compound; case; method; remark; isotropic ¹¹⁵In hyperfine coupling a [MHz]; axial ¹¹⁵In hyperfine coupling b (A∥ = a + 2b) [MHz]
bixbyite indium(III) oxide; N_{O}–Zn_{In} pair, charge +1, spin 1/2, on the In site with 6 O at a mean 2.19 Å, about C1 symmetry, nucleus: In with 5 O at 2.16 to 2.20 Å and 1 N at 2.27 Å, 2.27 Å from the atom with the most spin; HSE06 hybrid DFT; the isotropic part lacks core polarization; -109; 3.81